DFT-PBEsol predicts that Sc-substituted m-phase ZrO<sub>2</sub> (P21/c) with a Sc cation fraction of 6.25% and a compensating O-vacancy fraction of 1.56% (epitaxially strained to the (001) plane of the polar phase at 0% biaxial strain, in its own lowest-energy orientation, single Zr<sub>30</sub>Sc<sub>2</sub>O<sub>63</sub> SQS) (remark: not checked against measurements) has an energy relative to the polar orthorhombic Pca2_1 film of -46.0 meV per formula unit.
HSE06 on r2SCAN+rVV10 geometries predicts that polar orthorhombic (Pca21) Hf0.5Zr0.5O2 with Al on 6.25% of the cation sites and compensating vacancies on 1.56% of the O sites (clamped to the polar phase's (111) plane at 0% biaxial strain, in its own lowest orientation, one quasi-random Hf15Zr15Al2O63 cell) (remark: not checked against measurements) has an energy relative to the polar orthorhombic Pca2_1 film of 0.0 meV per formula unit.
r2SCAN+rVV10 predicts that antipolar orthorhombic (Pbca) ZrO<sub>2</sub> doped with 6.25 cat.% Gd, charge-compensated by oxygen vacancies on 1.56% of the O sites (epitaxially strained to the (001) plane of the polar phase at +1% biaxial strain, in its own lowest-energy orientation, single Zr<sub>30</sub>Gd<sub>2</sub>O<sub>63</sub> SQS) (remark: not checked against measurements) has an energy relative to the polar orthorhombic Pca2_1 film of -11.9 meV per formula unit.
DFT (LDA) gives Ca-doped polar orthorhombic ZrO<sub>2</sub> (Pca2₁) with Ca on 3.12% of cation sites and charge-compensating vacancies on 1.56% of O sites (epitaxially strained to the (001) plane of the polar phase at +2% biaxial strain, in its own lowest-energy orientation, single Zr<sub>31</sub>CaO<sub>63</sub> SQS) (remark: not checked against measurements) an energy relative to the polar orthorhombic Pca2_1 film of -13.2 meV per formula unit.
DFT (r2SCAN) predicts that Gd-doped polar orthorhombic Hf<sub>0.5</sub>Zr<sub>0.5</sub>O<sub>2</sub> (Pca2₁) with Gd on 6.25% of cation sites and charge-compensating vacancies on 1.56% of O sites (epitaxially strained to the (111) plane of the polar phase at +3% biaxial strain, in its own lowest-energy orientation, single Hf<sub>15</sub>Zr<sub>15</sub>Gd<sub>2</sub>O<sub>63</sub> SQS) (remark: not checked against measurements) has an energy relative to the polar orthorhombic Pca2_1 film of 0.0 meV per formula unit.
DFT (LDA) predicts that antipolar orthorhombic (Pbca) ZrO<sub>2</sub> doped with 3.12 cat.% Ba, charge-compensated by oxygen vacancies on 1.56% of the O sites (epitaxially strained to the (111) plane of the polar phase at 0% biaxial strain, in its own lowest-energy orientation, single Zr<sub>31</sub>BaO<sub>63</sub> SQS) (remark: not checked against measurements) has an energy relative to the polar orthorhombic Pca2_1 film of -12.2 meV per formula unit.
DFT (r2SCAN) gives antipolar orthorhombic (Pbca) HfO<sub>2</sub> doped with 6.25 cat.% Al, charge-compensated by oxygen vacancies on 1.56% of the O sites (epitaxially strained to the (001) plane of the polar phase at -2% biaxial strain, in its own lowest-energy orientation, single Hf<sub>30</sub>Al<sub>2</sub>O<sub>63</sub> SQS) (remark: not checked against measurements) an energy relative to the polar orthorhombic Pca2_1 film of -16.0 meV per formula unit.
DFT (r2SCAN) gives antipolar orthorhombic (Pbca) Hf<sub>0.5</sub>Zr<sub>0.5</sub>O<sub>2</sub> doped with 6.25 cat.% Ga, charge-compensated by oxygen vacancies on 1.56% of the O sites (epitaxially strained to the (001) plane of the polar phase at -3% biaxial strain, in its own lowest-energy orientation, single Hf<sub>15</sub>Zr<sub>15</sub>Ga<sub>2</sub>O<sub>63</sub> SQS) (remark: not checked against measurements) an energy relative to the polar orthorhombic Pca2_1 film of -65.2 meV per formula unit.
r2SCAN+rVV10 gives Ti-doped tetragonal HfO<sub>2</sub> (P42/nmc) with 6.25% of the cation sites substituted (epitaxially strained to the (111) plane of the polar phase at 0% biaxial strain, in its own lowest-energy orientation, single Hf<sub>30</sub>Ti<sub>2</sub>O<sub>64</sub> SQS) (remark: this method missed its lab check) an energy relative to the polar orthorhombic Pca2_1 film of 58.2 meV per formula unit.
DFT (LDA) predicts that antipolar orthorhombic (Pbca) ZrO2 with Ge on 6.25% of the cation sites (clamped to the polar phase's (001) plane at -1% biaxial strain, in its own lowest orientation, one quasi-random Zr30Ge2O64 cell) (remark: not checked against measurements) has an energy relative to the polar orthorhombic Pca2_1 film of 0.1 meV per formula unit.
HSE06 on r2SCAN+rVV10 geometries predicts that Sr-doped polar orthorhombic HfO<sub>2</sub> (Pca2₁) with Sr on 3.12% of cation sites and charge-compensating vacancies on 1.56% of O sites (epitaxially strained to the (111) plane of the polar phase at +2% biaxial strain, in its own lowest-energy orientation, single Hf<sub>31</sub>SrO<sub>63</sub> SQS) (remark: not checked against measurements) has an energy relative to the polar orthorhombic Pca2_1 film of 0.0 meV per formula unit.
DFT-PBEsol predicts that Sc-doped polar orthorhombic Hf<sub>0.5</sub>Zr<sub>0.5</sub>O<sub>2</sub> (Pca2₁) with Sc on 6.25% of cation sites and charge-compensating vacancies on 1.56% of O sites (epitaxially strained to the (111) plane of the polar phase at -3% biaxial strain, in its own lowest-energy orientation, single Hf<sub>15</sub>Zr<sub>15</sub>Sc<sub>2</sub>O<sub>63</sub> SQS) (remark: not checked against measurements) has an energy relative to the polar orthorhombic Pca2_1 film of -1.5 meV per formula unit.